Computed values

Task: estimate the r²SCAN+rVV10 result for WRe3S6Te2 (P3m1).
Answer: density 8.306 g/cm³, mean distance to the nearest neighbour 2.447 Å, lattice constant a 3.285 Å, lattice constant c 25.46 Å and mean distance from the Re site to its 6 nearest neighbours 2.449 Å

Task: estimate the r2SCAN result for IrCaKH6 (F-43m).
Answer: density 4.333 g/cm³, mean distance to the nearest neighbour 1.894 Å, lattice constant a 7.520 Å and mean distance from the K site to its 12 nearest neighbours 2.667 Å

Q: What does r2SCAN give for ZnAuLaP2 (P3m1)?
A: The density is 7.382 g/cm³, the mean distance to the nearest neighbour is 2.592 Å, the lattice constant a is 4.189 Å, the lattice constant c is 6.857 Å and the mean distance from the P site to its first shell of neighbours is 2.674 Å.

Q: What does PBEsol give for GaMg3 (Pm-3m)?
A: The density is 2.954 g/cm³, the mean distance to the nearest neighbour is 3.049 Å, the lattice constant a is 4.312 Å and the mean distance from the Ga site to its 12 nearest neighbours is 3.049 Å.

Task: estimate the r2SCAN result for LiBrF2 (P63/mmc).
Answer: density 3.402 g/cm³, mean distance to the nearest neighbour 2.051 Å, lattice constant a 3.486 Å, lattice constant c 11.58 Å and mean distance from the Li site to its 6 nearest neighbours 2.202 Å

Q: What does r2SCAN give for BC8 Si (+1% biaxial strain in the (110) plane)?
A: The density is 2.506 g/cm³, the mean distance to the nearest neighbour is 2.321 Å, the shortest distance from Si to its first shell of neighbours is 2.320 Å, the longest distance from Si to its first shell of neighbours is 2.412 Å and the strain normal to the (110) plane is -0.431 %.
In experiments on Si (Si-III (gamma), cubic, Ia-3), the density is 2.559 g/cm³ (metastable, after pressure release).

Task: estimate the r2SCAN result for In2CuSnAu2 (P-4m2).
Answer: density 10.11 g/cm³, mean distance to the nearest neighbour 2.765 Å, lattice constant a 4.533 Å, lattice constant c 6.441 Å and mean distance from the Sn site to its 8 nearest neighbours 3.016 Å

Task: estimate the r2SCAN result for L12 Pt3Hf.
Answer: density 19.71 g/cm³, mean distance to the nearest neighbour 2.833 Å, lattice constant a 4.007 Å and mean distance from the Pt site to its 12 nearest neighbours 2.833 Å